Calculated properties

crystal & symmetry & method & result \\
\hline
FeNiSi₂ & P4/mmm & HSE06 hybrid DFT & magnetization M 0.40 μB/atom \\
BeNbOsGa & F4̄3m & MN15-L & conduction-band effective mass 0.49 m0 \\